{"formula": "ferroelectric orthorhombic zirconia(100)/tetragonal Rb2CaH4(001)", "xc": "r2SCAN+rVV10", "work of separation [J/m²]": 0.530, "shortest distance across [Å]": 1.97, "interface dipole [eV]": 2.55}
{"formula": "Pm-3m ScF3(110) on I4/mmm Bi2O2Se(103), fit 2", "xc": "r2SCAN+rVV10 with HSE06 band edges", "valence offset (film less substrate) [eV]": -4.58, "conduction offset (film less substrate) [eV]": 3.27}
{"formula": "tetragonal hafnium oxide (100)/cubic indium phosphide (110)", "xc": "r2SCAN+rVV10", "work of separation [J/m²]": 0.738, "shortest distance across [Å]": 2.07, "interface dipole [eV]": -1.57}
{"formula": "trigonal magnesium chloride (0001)/cubic beryllium sulfide (110)", "xc": "r2SCAN+rVV10", "work of separation [J/m²]": 0.166, "shortest distance across [Å]": 3.47, "interface dipole [eV]": -0.0375}
{"formula": "Pt(001) on CaTiO3(100) (orthorhombic perovskite structure)", "xc": "r2SCAN+rVV10", "spacing [Å]": 1.87}
{"formula": "hexagonal magnesium(10-10)/orthorhombic AlGaN2(010) [wurtzite (10-10)]", "xc": "r2SCAN+rVV10", "remark": "this method failed a lab check: work of separation", "work of separation [J/m²]": 2.25}
{"formula": "cubic rubidium chloride (100)/orthorhombic iron diselenide (010)", "xc": "r2SCAN+rVV10", "work of separation [J/m²]": 0.264, "shortest distance across [Å]": 3.36, "interface dipole [eV]": -0.725}
{"formula": "orthorhombic scandium monogermanide (010)/orthorhombic YGe3(010)", "xc": "r2SCAN+rVV10", "shortest distance across [Å]": 2.88}
{"formula": "cubic gallium phosphide (110)/rhombohedral molybdenum disulfide (0001)", "xc": "r2SCAN+rVV10", "work of separation [J/m²]": 0.264, "shortest distance across [Å]": 3.37, "interface dipole [eV]": -0.0798}
{"formula": "junction between zinc selenide and ZnS1−xSex (x = 0.5), strained to GaAs (001)", "xc": "HSE06+SOC", "electron barrier from the first layer into the second [eV]": 0.0850, "hole barrier from the first layer into the second [eV]": 0.194, "computed first layer's gap [eV]": 2.32, "computed second layer's gap [eV]": 2.60}
{"formula": "nickel monosilicide/boron phosphide (001) contact", "xc": "r2SCAN with HSE06 band edges", "remark": "this method failed a lab check: a barrier's change between two contacts on one III–V crystal; this method failed a lab check: a barrier's change between two nitrides or other such compounds on Si or Ge", "electron barrier [eV]": 1.36, "hole barrier [eV]": 0.583}
{"formula": "orthorhombic Y2Cu3Ga", "sg": "Fmmm", "xc": "r²SCAN", "remark": "the crystal is unstable", "energy given off on taking up solid Al [eV per Al atom]": 1.11}